Computed values

Formula & Space group & Functional & Calculated minimum direct energy gap [eV] \\
\hline
CsCdP & Cmcm & HSE & 1.69 \\